Simulation summary

When an In atom (bonded to 5 O and 1 H; to 5 O without the defect; 2.04 Å from the defect) at interstitial H (charge -1; as H on metal; nearest metals In at 1.9 Å, In at 2.0 Å, Ga at 2.7 Å, Ga at 2.8 Å and Zn at 3.0 Å) in amorphous InGaZnO4 quenched at 3 K/ps is calculated with DFT-r2SCAN (remark: such values missed their lab check, which had only other elements; a learned potential made the glass; usually not the lowest form at this charge), the ¹¹⁵In NQCC (C_Q) is 88 MHz and the EFG tensor asymmetry is 0.86. We ran HSE06 on r²SCAN geometries on an In atom (bonded to 6 O; 3.68 Å from the defect) at interstitial H (charge -1; as a hydroxyl; nearest metals In at 2.6 Å, In at 2.7 Å, In at 3.0 Å, In at 3.1 Å and In at 3.2 Å) in amorphous In2O3 (remark: such values missed their lab check, which had only other elements; a learned potential made the glass; it may ionize in a larger cell; metals trap two of the electrons, and in HSE06 such forms are almost never as stable as charge +1; includes a lasting rearrangement of the glass; the sign means little, as η is near 1) and found that its ¹¹⁵In NQCC (C_Q) is 156 MHz.